Computed values

Calculations on Au4SnGeSb2 (space group Cmmm) with PET-MAD-S 1.6 (machine-learned potential) yield a volume per atom of 22.3 Å3/atom.
With hybrid DFT (HSE06), we obtain for Sn<sub>3</sub>Y (space group P4/mmm) a volume per atom of 25.8 Å3/atom.
Calculations on Co<sub>2</sub>CuTi<sub>3</sub> (space group P-3m1) with DFT (PBEsol) yield a volume per atom of 13.1 Å3/atom.
Calculations on As<sub>2</sub>AuCuSr<sub>4</sub> (space group P4/mmm) (P4/mmm-type order, 67% pairs of dissimilar atoms) with SevenNet-l3i5 (machine-learned potential) yield a volume per atom of 27.8 Å3/atom.